Relaxed structures from a DFT study of the reaction O-H* + GaMe3 → O-GaMe2* + CH4 (first ligand exchange) on hydroxylated α-Al2O3(0001), with 15.3 bridging OH per nm²

They can include metastable forms and reference structures, such as a clean host or a free molecule. Learned potentials proposed many of the starting structures, and made any amorphous part.

A slab (Al49C2GaH26O84), relaxed in r2SCAN+rVV10 with the first 35 atoms held:
162
Lattice="12.5758 0 0 -6.2879 10.891 0 0 0 22.5" pbc="T T F"
Al 0.001 0 6
Al 8.085 1.556 6
Al 3.594 3.112 6
Al -0.897 4.668 6
Al 7.187 6.224 6
Al 2.696 7.78 6
Al -1.796 9.335 6
O 11.002 0.59 6.137
O 1.299 1.069 6.137
O 3.871 1.453 6.137
O 6.511 2.146 6.137
O 9.383 2.625 6.137
O -0.621 3.009 6.137
O 2.019 3.702 6.137
O 4.892 4.181 6.137
O 7.464 4.565 6.137
O -2.472 5.258 6.137
O 0.401 5.737 6.137
O 2.972 6.121 6.137
O 5.612 6.814 6.137
O -4.091 7.293 6.137
O -1.519 7.677 6.137
O 1.121 8.369 6.137
O 3.994 8.848 6.137
O 6.565 9.233 6.137
O -3.37 9.925 6.137
O -0.498 10.404 6.137
O 2.074 10.789 6.137
Al 5.391 1.038 7.002
Al 0.899 2.594 7.002
Al 8.984 4.149 7.002
Al 4.492 5.705 7.002
Al 0.001 7.261 7.002
Al -4.49 8.817 7.002
Al 3.594 10.373 7.002
Al 2.695 0.519 7.28
Al 10.781 2.076 7.282
Al 6.29 3.631 7.281
Al 1.795 5.186 7.282
Al -2.694 6.74 7.281
Al 5.391 8.299 7.281
Al 0.9 9.855 7.279
O 4.279 0.065 8.281
O 6.789 0.558 8.281
O 9.6 0.933 8.278
O -0.215 1.624 8.279
O 2.298 2.119 8.279
O 5.109 2.492 8.281
O 7.867 3.175 8.281
O 10.38 3.67 8.28
O 0.614 4.048 8.286
O 3.379 4.732 8.28
O 5.887 5.224 8.282
O 8.697 5.598 8.279
O -1.118 6.29 8.28
O 1.399 6.781 8.277
O 4.207 7.155 8.278
O 6.969 7.844 8.279
O -3.092 8.336 8.278
O -0.287 8.713 8.278
O 2.482 9.401 8.276
O 4.996 9.897 8.277
O -4.772 10.268 8.275
Al 3.595 3.111 9.146
Al 2.695 7.777 9.143
Al -1.799 9.333 9.147
Al 0.007 0.005 9.151
Al 8.09 1.555 9.151
Al -0.907 4.667 9.169
Al 7.186 6.22 9.153
Al 5.392 1.034 9.611
Al 0.897 2.603 9.619
Al 8.979 4.148 9.616
Al 4.49 5.705 9.614
Al -0.007 7.268 9.602
Al -4.494 8.815 9.607
Al 3.603 10.376 9.607
O 1.312 8.268 10.444
O 8.368 0.121 10.457
O 11.19 0.482 10.468
O 1.117 0.964 10.456
O 3.873 1.675 10.453
O 6.694 2.028 10.472
O 9.195 2.518 10.47
O -0.618 3.236 10.47
O 2.211 3.61 10.477
O 4.697 4.083 10.492
O 7.452 4.782 10.465
O -2.291 5.134 10.475
O 0.19 5.648 10.463
O 2.979 6.329 10.469
O 5.797 6.701 10.466
O 8.29 7.181 10.458
O -1.523 7.893 10.473
O 3.825 8.741 10.456
O 6.572 9.461 10.461
O -3.181 9.811 10.457
O -0.676 10.288 10.474
Al 2.702 0.51 11.38
Al 10.783 2.082 11.391
Al 6.291 3.623 11.397
Al 1.738 5.209 11.381
Al -2.724 6.715 11.376
Al 5.415 8.305 11.391
Al 0.922 9.846 11.363
Al -0.015 0.032 11.723
Al 8.063 1.569 11.723
Al 3.578 3.124 11.707
Al 7.142 6.236 11.728
Al 2.736 7.801 11.702
Al -1.817 9.339 11.713
Al -0.881 4.685 11.777
O 6.942 0.413 12.607
O 9.604 1.097 12.57
O -0.417 1.554 12.622
O 2.447 1.994 12.551
H 0.319 2.19 12.639
O 5.107 2.646 12.568
O 7.657 3.084 12.634
O -2.038 3.553 12.624
O 0.641 4.306 12.633
O 6.024 5.1 12.622
O 8.674 5.748 12.56
O -1.408 6.198 12.649
O 1.64 6.691 12.569
O 4.255 7.313 12.56
O 6.778 7.77 12.622
O -2.972 8.226 12.58
H 7.545 8.367 12.633
O -0.27 8.813 12.603
O 2.286 9.316 12.601
O 5.15 9.785 12.605
H 3.025 9.947 12.644
O -4.763 10.444 12.566
O -2.208 10.856 12.623
H 4.82 0.594 12.653
H 8.41 3.7 12.658
O 3.14 4.62 12.744
H -0.809 6.945 12.74
H 3.858 5.281 12.815
H 0.836 7.178 12.765
H 7.357 0.139 13.43
H 2.723 1.757 13.438
H 6.432 4.822 13.446
H 5.532 9.503 13.439
H 9.771 1.358 13.475
H 5.28 2.869 13.482
H -1.639 3.271 13.451
H 8.889 5.959 13.468
H 4.364 7.571 13.475
H -2.695 7.986 13.465
H -0.147 9.2 13.473
H -4.589 10.688 13.475
Ga 1.624 4.477 14.204
H 1.193 1.997 14.898
H 0.515 6.572 15.148
H 2.257 6.801 15.136
H 2.865 2.449 15.301
C 1.829 2.806 15.264
C 1.47 6.076 15.346
H 1.545 3.015 16.298
H 1.503 5.808 16.404

A slab (Al49C2GaH26O84), relaxed in r2SCAN+rVV10 with the first 35 atoms held:
162
Lattice="12.5758 0 0 -6.2879 10.891 0 0 0 22.5" pbc="T T F"
Al 0.001 0 6
Al 8.085 1.556 6
Al 3.594 3.112 6
Al -0.897 4.668 6
Al 7.187 6.224 6
Al 2.696 7.78 6
Al -1.796 9.335 6
O 11.002 0.59 6.137
O 1.299 1.069 6.137
O 3.871 1.453 6.137
O 6.511 2.146 6.137
O 9.383 2.625 6.137
O -0.621 3.009 6.137
O 2.019 3.702 6.137
O 4.892 4.181 6.137
O 7.464 4.565 6.137
O -2.472 5.258 6.137
O 0.401 5.737 6.137
O 2.972 6.121 6.137
O 5.612 6.814 6.137
O -4.091 7.293 6.137
O -1.519 7.677 6.137
O 1.121 8.369 6.137
O 3.994 8.848 6.137
O 6.565 9.233 6.137
O -3.37 9.925 6.137
O -0.498 10.404 6.137
O 2.074 10.789 6.137
Al 5.391 1.038 7.002
Al 0.899 2.594 7.002
Al 8.984 4.149 7.002
Al 4.492 5.705 7.002
Al 0.001 7.261 7.002
Al -4.49 8.817 7.002
Al 3.594 10.373 7.002
Al 2.695 0.519 7.282
Al 10.78 2.073 7.28
Al 6.29 3.631 7.281
Al 1.798 5.189 7.282
Al -2.695 6.743 7.279
Al 5.389 8.299 7.282
Al 0.9 9.853 7.281
O 4.275 0.067 8.284
O 6.788 0.559 8.278
O 9.598 0.932 8.278
O -0.213 1.621 8.278
O 2.298 2.12 8.286
O 5.107 2.491 8.285
O 7.867 3.175 8.281
O 10.379 3.67 8.272
O 0.619 4.045 8.281
O 3.379 4.73 8.284
O 5.89 5.222 8.279
O 8.697 5.599 8.277
O -1.117 6.289 8.274
O 1.4 6.784 8.279
O 4.207 7.153 8.28
O 6.972 7.845 8.278
O -3.092 8.34 8.277
O -0.284 8.713 8.279
O 2.476 9.4 8.279
O 4.993 9.894 8.275
O -4.773 10.27 8.279
Al 0.001 0 9.15
Al -0.903 4.665 9.138
Al 7.188 6.223 9.148
Al 8.087 1.551 9.152
Al 3.597 3.112 9.155
Al 2.697 7.782 9.165
Al -1.796 9.334 9.153
Al 5.39 1.033 9.613
Al 0.898 2.598 9.616
Al 8.976 4.146 9.61
Al 4.491 5.708 9.61
Al -0.005 7.267 9.606
Al -4.491 8.817 9.611
Al 3.59 10.367 9.612
O -0.636 3.226 10.441
O 0.199 5.634 10.446
O 8.36 0.117 10.463
O 11.188 0.475 10.462
O 1.117 0.97 10.471
O 3.867 1.677 10.469
O 6.694 2.031 10.469
O 9.193 2.516 10.464
O 2.216 3.605 10.495
O 4.698 4.084 10.495
O 7.462 4.786 10.465
O -2.294 5.143 10.46
O 2.969 6.325 10.464
O 5.807 6.7 10.453
O 8.304 7.187 10.464
O -1.522 7.898 10.46
O 1.304 8.243 10.475
O 3.799 8.739 10.456
O 6.567 9.46 10.458
O -3.184 9.811 10.47
O -0.681 10.295 10.469
Al 2.697 0.509 11.391
Al 10.778 2.066 11.381
Al 6.299 3.625 11.387
Al 1.757 5.22 11.363
Al -2.687 6.738 11.387
Al 5.387 8.303 11.367
Al 0.91 9.841 11.39
Al 12.554 0.02 11.724
Al 8.063 1.568 11.725
Al 3.575 3.11 11.73
Al -0.929 4.673 11.7
Al 7.169 6.251 11.717
Al -1.809 9.348 11.725
Al 2.654 7.756 11.766
O 0.628 4.173 12.495
O 4.255 7.326 12.509
O 6.942 0.434 12.613
H 4.833 0.587 12.649
O 9.606 1.096 12.562
O -0.424 1.543 12.622
O 2.458 1.999 12.634
H 0.321 2.166 12.634
O 5.124 2.646 12.566
O 7.663 3.096 12.627
O -2.048 3.55 12.6
H 8.421 3.706 12.649
O 6.037 5.116 12.611
H 4.097 5.183 12.63
O 8.707 5.765 12.566
O -1.307 6.191 12.62
O 6.768 7.77 12.618
O -2.931 8.214 12.613
H 7.521 8.384 12.648
O -0.267 8.864 12.564
O 2.275 9.305 12.634
O 5.137 9.783 12.6
H 3.043 9.901 12.648
O -4.766 10.436 12.568
O -2.214 10.871 12.629
O 1.635 6.58 12.678
H -0.539 6.789 12.651
O 3.281 4.647 12.757
H 7.337 0.146 13.439
H 2.864 1.693 13.448
H -1.67 3.274 13.438
H 0.693 4.369 13.434
H 6.431 4.833 13.44
H 4.453 7.504 13.427
H -2.534 7.93 13.44
H 5.505 9.484 13.435
H 9.786 1.33 13.472
H 5.299 2.875 13.478
H 8.88 6.023 13.47
H -0.087 9.093 13.475
H -4.608 10.683 13.478
Ga 2.368 5.794 14.203
H 4.731 6.458 15.086
H 1.205 3.633 15.186
H 0.068 4.996 15.196
H 3.607 7.825 15.216
C 1.119 4.715 15.324
C 3.701 6.739 15.317
H 1.38 4.923 16.363
H 3.524 6.498 16.367
